DFT results

r²SCAN+rVV10 gives tetragonal Cu2ZnGeS4(001) grown on orthorhombic MoO3(100) an interfacial work of separation of 0.59 J/m^2, a shortest interfacial contact distance of 1.97 Å and an interfacial dipole shift of -1.67 eV.
dielectric-dependent PBE0 predicts that amorphous Al2O3 on InSb (remark: a learned potential made the glass; this method failed its lab check) has a calculated insulator band gap of 7.250 eV.
r²SCAN with HSE06 band edges gives the VRh/ZnO(0001) contact (remark: this method failed its lab check) an n-type Schottky barrier of -0.28 eV and a p-type Schottky barrier of 2.78 eV.
r²SCAN+rVV10 predicts that the tetragonal zirconia-type ZrO2(001)–V(110) interface (remark: this method failed a lab check: a work of adhesion's change between two substrates) has an interfacial work of separation of 2.99 J/m^2, an interfacial work of adhesion (bounded above by 2γ of the metal) of 2.99 J/m^2 and an equilibrium wetting angle θeq of 89 degrees.
r²SCAN+rVV10 with HSE06 band edges gives a film of cubic NiAl(110) on trigonal BaZnO2(01-12) (remark: this method failed a lab check: a barrier's change between two metals on one substrate) an n-type Schottky barrier of 0.85 eV and a p-type Schottky barrier of 3.13 eV.
r²SCAN+rVV10 with HSE06 band edges predicts that cubic GeTe(110) with a rhombohedral Ga7Te10(01-12) overlayer has a VBM of the film relative to the substrate of -0.65 eV and a CBM of the film relative to the substrate of 0.55 eV.
a dielectric-dependent hybrid + SOC gives β-Al1.25Ga0.75O3/β-Al1.25In0.25Ga0.5O3 on β-Al1.25Ga0.75O3(001) a CBM of the second layer relative to the first layer of -0.562 eV, a calculated band gap of the first layer of 6.701 eV and a calculated band gap of the second layer of 6.085 eV.
r²SCAN+rVV10 predicts that rhombohedral RbLaSe2(0001) grown on SiO2(101) [P41212] has an interfacial work of separation of 0.72 J/m^2, a shortest interfacial contact distance of 2.79 Å and an interfacial dipole shift of -4.46 eV.